DFT results

[r2SCAN] Co₂BiSbO₆ [#148]: net spin moment = 0.60 μB/atom
[WC] CsCl-type CoSi [Pm-3m], -1.5% biaxial strain in the (001) plane: atomic volume = 10.6 A^3/atom